| Crystal | Symmetry | Method | Energy spacing of the two uppermost valence bands [eV] |
|---|---|---|---|
| C₃₀H₁₈N₄O₆ | P1, triclinic | r2SCAN+rVV10 | 0.14 |
| La₂SeS₂ | Cmc2₁, orthorhombic | r2SCAN+rVV10 | 0.50 |